1. Hg2SbBr (Pmma): r2SCAN+D4 conduction-band effective mass 0.10 m₀
2. β-SrCN2 (R-3m): r2SCAN+rVV10 conduction-band effective mass 0.58 m₀
3. ZnGe4S5 (P3m1), carriers: electrons: HSE06 with spin-orbit coupling where it matters conduction-band effective mass 0.42 m₀
4. PoS2 (P-3m1): r2SCAN+D4 conduction-band effective mass 0.20 m₀
5. CaYAlO4 (Cmcm): r2SCAN conduction-band effective mass 0.56 m₀
6. Ag3SbS3 (P21/c): r2SCAN conduction-band effective mass 0.61 m₀
7. KCuZrSe3 (Cmcm): r2SCAN conduction-band effective mass 0.71 m₀
8. TlOBr (R-3m): r2SCAN+rVV10 conduction-band effective mass 0.16 m₀
9. Y4SnGe3O14 (R-3m): r2SCAN conduction-band effective mass 0.36 m₀
10. CsSn2I4Br (I4/mcm): r2SCAN+rVV10 conduction-band effective mass 0.49 m₀
11. ZrSeS (P-3m1): HSE06 with spin-orbit coupling where it matters conduction-band effective mass 0.64 m₀
12. RbI2 (P-1): r2SCAN conduction-band effective mass 0.27 m₀
13. Sn2SeCl2 (P-3m1): r2SCAN+rVV10 conduction-band effective mass 0.38 m₀
14. Mg2MnSbN (P4/mmm): r2SCAN conduction-band effective mass 0.34 m₀
15. K2RhGaH6 (Fm-3m): r2SCAN conduction-band effective mass 0.28 m₀
16. TlInCl2 (Pmmn): r2SCAN+rVV10 conduction-band effective mass 0.37 m₀